compound & space group & method & calculated excess of the least direct gap over the band gap in TASK [eV] \\
\hline
MgCdSeS & P3m1 & TASK & 0.00 \\